First-principles data

α-quartz germanium dioxide, oxygen divacancy, charge +2, atom: Ge with 4 O at 1.72 to 1.92 Å, part of the defect by HSE06 ΔSCF on r2SCAN geometries (remark: such values missed their lab check; an unsure alignment) → core-level Ge 2p binding-energy shift (relative to the perfect crystal) 1.55 eV
O vacancy with added 2 H near the interface of amorphous HfO2 on amorphous SiO2 (model 2), 1.0 Å into the amorphous HfO2 from interface 1 by HISS (remark: one site in one model; shallow levels aren't counted; the passivant doesn't stay bonded at the defect; a nearby site is lower; a lower state of another sort isn't counted) → stable charge with the Fermi level at the VBM of amorphous HfO2 4 e, stable charge with the Fermi level at the CBM of amorphous HfO2 0.00 e
clean Si(001)-(2×1) surface, band of the skeletal bend at C bonded to four Si (mixed with the motion of the slab's own bonds; symmetric Si-C stretch of C bonded to four Si; one mode per cell) at the reacting site after the step Si2H6(g) → Si2H5* + H* (at the two atoms of one dimer (bare Si and bare C)), 2.4 nm² cell by DFT (PBEsol) (remark: not checked against measurements; the product may have lower forms) → infrared intensity (per cell, field normal to the surface) 0.0 km/mol
a-InGaO (In:Ga = 3:1), In atom (bonded to 6 O; 3.86 Å from the defect) at interstitial H (charge -1; as H on metal; nearest metals In at 1.8 Å, In at 2.0 Å, Ga at 2.9 Å, In at 3.1 Å and In at 3.3 Å) by LAK on r2SCAN geometries (remark: such values missed their lab check, which had only other elements; a learned potential made the glass; usually not the lowest form at this charge) → quadrupole coupling C_Q of ¹¹⁵In -141 MHz
amorphous multicomponent oxide with In, Ga and Zn cations in a mole ratio of 4:1:1, O atom (bonded to 2 In and 1 Ga; 2.57 Å from the defect) at interstitial H (charge -1; as a hydroxyl; nearest metals In at 2.6 Å, In at 2.7 Å, In at 2.7 Å, In at 3.0 Å and In at 3.1 Å) by r2SCAN meta-GGA (remark: such values missed their lab check; a learned potential made the glass; it may ionize in a larger cell; metals trap two of the electrons, and in HSE06 such forms are almost never as stable as charge +1) → quadrupole coupling C_Q of ¹⁷O 5.16 MHz, field-gradient asymmetry η 0.37
solid C8H18S2Te (SMILES CC(C)(C)S[Te]SC(C)(C)C), molecular crystal, space group C2/c, 2 formula units per primitive cell by rev-vdW-DF2 (remark: this method missed its lab check on differences between like compounds; this functional's sublimation energies depend on the pseudopotentials) → static sublimation energy (no vibrations) 110.0 kJ/mol, sublimation enthalpy at 298 K 105.4 kJ/mol, energy to separate the crystal into unrelaxed molecules 117.9 kJ/mol, energy change of a free molecule on relaxing from its shape in the crystal -7.9 kJ/mol
amorphous HfO2 with 6.7 F per nm², ligand transfer F* + GaCl3 → Cl* + GaFCl2, which hands Cl to a top Hf atom (originally bonded to 5 F and 1 O), 1.19 nm² cell by rev-vdW-DF2//r2SCAN+rVV10 (remark: not checked against measurements; one patch of a glass that a learned potential made; the surface is metastable, as it has a lower form) → adsorption energy before reaction (negative if bound) -1.23 eV, reaction energy (from the separated reactants to the separated products) 0.60 eV, reaction energy (from the separated reactants to the adsorbed products, before desorption) -0.74 eV, desorption energy of the gaseous product 1.34 eV
AlEt3 adsorbed on hydroxylated wurtzite ZnO(0001), with 5.6 bridging OH per nm², coverage 0.92 per nm², reacted: split into AlC4H10 (on O) and C2H5 (on Zn), 1 Al-C bond opened by ωB97M-V//r2SCAN+rVV10 (remark: not checked against measurements; the slab has an unscreened polarization field; counts from the monomer, though the vapour can be largely dimers; other products may be lower) → reactive adsorption energy from the gas (negative if exothermic) -3.52 eV
a Si dangling bond (backed by two O and one Ge) near the interface of SiO2 on Ge(001), 1.1 Å into the amorphous SiO2 from interface 2, total charge 0, reaction: Si• + HCl → Si-Cl + H by r2SCAN meta-GGA (remark: one path at one site in one model; the products have a lower arrangement; not checked against measurements) → energy of the final state relative to the neutral dangling bond alone and HCl in the gas 0.44 eV
silicon-doped GaP (F-43m) with a dopant concentration of 7.7×10²⁰ atoms/cm³ (3.12% of the gallium replaced), periodic array of neutral dopants, at the undoped r2SCAN lattice, no spin-orbit coupling by TASK on r2SCAN geometries (remark: not checked against measurements) → shift of the valence band edge on doping (aligned at the host's cores) -0.053 eV, spectral weight kept by the valence band edge 98 %, share of the valence band edge on Si 0.3 %, shift of the conduction band edge on doping (aligned at the host's cores) -0.135 eV, spectral weight kept by the conduction band edge 88 %, share of the conduction band edge on Si 4.9 %
gaseous Hf(C11H19O2)4 (C11H19O2 has SMILES CC(C)C(=O)C=C([O-])CC(C)(C)C), from the crystal with space group C2/c, 2 formula units per primitive cell by rev-vdW-DF2 → lowest harmonic wavenumber 8 cm-1
indium phosphide (InP), interstitial Cr diffusion, path: the lowest for long-range travel, charge +1 by r2SCAN meta-GGA (remark: this method missed its lab check) → migration barrier at a hydrostatic volume change of -1.5% 0.780 eV, migration barrier at a hydrostatic volume change of +1.5% 0.787 eV, migration barrier at -2% biaxial strain in the (001) plane in the most favourable orientation 0.750 eV, migration barrier at +2% biaxial strain in the (001) plane in the most favourable orientation 0.755 eV, migration barrier at -1% strain under uniaxial stress along [110] in the most favourable orientation 0.772 eV, migration barrier at +1% strain under uniaxial stress along [110] in the most favourable orientation 0.779 eV
rutile TiO2 with 1 Ti replaced by B and 1 interstitial hydrogen in a supercell of 16 formula units, lowest arrangement found, stress-free, space group P1, the ideal rutile cell's axes a ≤ b, single domain at 0 K and fixed strain by DFT (PBEsol) (remark: the same calculation in r2SCAN+rVV10 missed its lab check; the rutile cell can't hold a distortion that may lower it; the cell is polar, so this may be a frozen ferroelectric's response; undoped rutile TiO2 comes out much too soft) → lowest principal static permittivity 133, middle principal static permittivity 158, highest principal static permittivity 261
hexagonal lanthanum oxide (P-3m1), Co interstitial defect, in the growth that favours it most, with chemical potentials relative to the elements of 0 eV for Co by r2SCAN with HSE06 band edges (remark: a lower state may be missing; not checked against measurements) → formation energy with Fermi level at valence band top (charge -3) 17.56 eV, formation energy with Fermi level in mid gap 2.49 eV
orthorhombic antipolar Hf0.5Zr0.5O2 (space group No. 61, Pbca) containing lanthanum on 12.5% of its cation sites and charge-balancing oxygen vacancies on 3.12% of its O sites, clamped to the polar phase's (111) plane at +2% biaxial strain, in its own lowest orientation, one quasi-random Hf14Zr14La4O62 cell by DFT-LDA (remark: not checked against measurements; the polar phase is strongly distorted) → energy relative to the polar Pca21 film -3.8 meV per formula unit
missing Si atom close to the Si3N4/Si(001) heterointerface, 2.5 Å into the Si from interface 1, at a site bonded to 4 Si by TASK (remark: one site in one model; includes a wider rearrangement of the stack; the carrier is trapped on other atoms nearby; its rebonding leaves an atom further out short of a bond; not converged with the cell's size; the same calculation in HSE06 missed its lab check) → effective correlation energy U (charge 0) 0.31 eV, effective correlation energy U (charge -1) 0.38 eV
alpha-calcium fluoride, vacant F site, net spin 1 μB at charge 0 and 0 μB at charge -1 by r2SCAN meta-GGA (remark: this method missed its lab check) → transition level above valence band (0/-1) 7.49 eV, transition level below conduction band (0/-1) 0.54 eV
bare CoSi2(111), ending in a Si-Co-Si trilayer, ordered monolayer of the amine C4H11N (R-NH2 → RNH2*, R = butyl), 4.1 molecules per nm², 2 per cell by rev-vdW-DF2 (remark: not checked against measurements; not every molecule is bonded to the surface) → reaction energy per molecule (from the uncoated surface and the gas, negative if favourable) -1.04 eV, reaction energy per area (from the uncoated surface and the gas, negative if favourable) -4.3 eV/nm²
the reaction CH3CH2I* → C2H5* + I* on Ru(0001) precovered with 2.9 PF3 per nm², 1.02 nm² cell by harmonic transition-state theory on r2SCAN+rVV10//rev-vdW-DF2 (remark: the same calculation in rev-vdW-DF2 missed its lab check on clean surfaces' barriers; any barrier to entering the layer is left out) → log10 of the reaction probability per collision from the gas (300 °C, if the layer doesn't block it) 0.0
substitutional Cl on the O site in amorphous In-Ga-O (In:Ga = 1:1), at an O site originally bonded to Ga at 1.84 Å, Ga at 1.84 Å, In at 2.18 Å by DD-PBE0 (remark: a learned potential made the glass; not checked against measurements; one site in one model) → Fermi level, counted upwards from the conduction band minimum, at which the ion takes two electrons and parts into a neutral O vacancy and a distant ion (charge +1) 0.48 eV
amorphous SiOₓ with x = 1.5 (modelled as Si44O66), reaction Si-Si + H2 → Si-H + H-Si of one molecule with one Si-Si bond, at one 2.41 Å bond picked as typical, with the attacked Si bonded to 4 Si, and the leaving Si to 2 O and 2 Si at angles of 102°, 110° and 118° to the bond by r2SCAN on r2SCAN+rVV10 geometries (remark: not checked against measurements; the glass is a bond-switching model) → energy of the molecule beside the bond before it reacts (relative to the free gas and the empty glass) -0.05 eV
Ti2CN (I4_1/amd), one O atom captured by the Ti monovacancy, O next to 5 Ti, host C displaced off the lattice sites, including the vacancy's formation, O taken from O2 gas, removed Ti referred to the pure element by r2SCAN meta-GGA (remark: not checked against measurements) → solution energy (without zero-point energy) 2.18 eV, solution energy (with zero-point energy) 2.20 eV
the reaction Ti(N(CH3)2)3Cp(g) + 1/2 Si2Cl6(g) → TiSi(s) + 4 C2H4(g) + 3 HCN(g) + 1/2 H2(g) + 3 HCl(g) by ωB97M(2) with measured sublimation enthalpies and rev-vdW-DF2's formation energy of the solid (remark: the same calculation in ωB97M-V missed its lab check) → reaction enthalpy at 298 K 8.47 eV
magnesium oxide (MgO), Mg-site Al next to Mg-site B, charge +2, Cs symmetry by r2SCAN meta-GGA → mean distance from B to 3 O neighbours (for the defect's B, 78-site cell, one k-point) 1.407 Å, mean distance from Al to 4 O neighbours (for the defect's Al, 78-site cell, one k-point) 1.948 Å, net spin moment 0 μB
AlAs (F-43m) with Si on 6.25% of the As sites (1.4×10²¹ cm⁻³), periodic array of neutral dopants, at the undoped r2SCAN lattice, no spin-orbit coupling by LAK on r2SCAN geometries (remark: not checked against measurements) → Fermi level below the valence band edge (undoped host with as many holes in jellium) 0.230 eV
Pt2Si (I4/mmm), free-standing 2.96 nm thick (101) film, 27 atomic layers, both faces Pt-terminated and cut 0.82 Å above the next Si layer by PBEsol on rescaled r2SCAN geometries (remark: not checked against measurements) → excess energy over the bulk crystal (0 K) 0.098 eV/atom, excess energy per nominal surface area (0 K) 1.52 J/m²
amorphous multicomponent oxide with In, Ga and Zn cations in a mole ratio of 3:2:1, In atom (bonded to 5 O; 3.95 Å from the defect) at an O vacancy holding one H (charge +1; as H on metal; the missing O was bonded to 3 In and 1 Ga; nearest metals In at 2.1 Å, In at 2.3 Å, In at 2.3 Å, Ga at 2.4 Å and Ga at 3.7 Å) by HSE06 on r2SCAN geometries (remark: such values missed their lab check, which had only other elements; a learned potential made the glass) → quadrupole coupling C_Q of ¹¹⁵In 95 MHz
AlTiN2 (I4_1/amd), Ti-site Ir, an ordered alloy by RPBE on r2SCAN geometries (remark: not checked against measurements) → solution energy (against bulk Ir and bulk Ti) 5.42 eV
Al3Ni2 (P-3m1), one F atom captured by the Al monovacancy, the lowest of the inequivalent Al sites, F next to 2 Al, one Ni atom moved from its own site to a site of Al, including the vacancy's formation, F taken from F2 gas, removed Al referred to the pure element by r2SCAN meta-GGA (remark: not checked against measurements) → solution energy (without zero-point energy) -0.15 eV, solution energy (with zero-point energy) -0.13 eV
alpha-quartz SiO2 (P3221), Zr on Si's site next to a vacancy of Si, net spin 1 μB at charge -1 and 0 μB at charge -2 by DD-r2SCAN (remark: the same atoms are lower as another defect; it has rearranged away from the named sites; such values missed their lab check) → relaxation energy (charge -1, from the geometry of charge -2) 1.79 eV, Huang Rhys factor (charge -1, from the geometry of charge -2) 47, effective phonon energy (charge -1, along the -1/-2 configuration coordinate) 33 meV, relaxation energy (charge -2, from the geometry of charge -1) 1.85 eV, Huang Rhys factor (charge -2, from the geometry of charge -1) 43, effective phonon energy (charge -2, along the -1/-2 configuration coordinate) 37 meV
added Nb atom in a-Ru50Zr50, relaxed from the largest voids, mean over sites by r2SCAN meta-GGA (remark: not checked against measurements; a learned potential made the glass) → solution energy (against bulk Nb) 0.61 eV
H3O⁺-assisted cleavage of the In–O bond by HF in water for the InCl2(H2O)-OIn(OH)2(H2O) cluster model of In2O3, 3 further explicit waters, etchant at 1 mol/L, its parts already together, a path on which the metal first binds the new group by ωB97M-V/SMD//B3LYP-D4 (remark: this method missed its lab check; the metal has fewer neighbors than in many solids, so may react far more easily than its film; the metal may hold too few waters; ωB97M-V's barriers on metals are below measured ones; forms with a further bridge, which can be much lower, were left out) → gas-phase electronic part of the Gibbs energy barrier at 25 °C 33.2 kJ/mol, continuum solvation part of the Gibbs energy barrier at 25 °C 12.2 kJ/mol, zero-point part of the Gibbs energy barrier at 25 °C -3.1 kJ/mol, thermal enthalpy part of the Gibbs energy barrier at 25 °C -3.7 kJ/mol, entropic (-TΔS) part of the Gibbs energy barrier at 25 °C 7.4 kJ/mol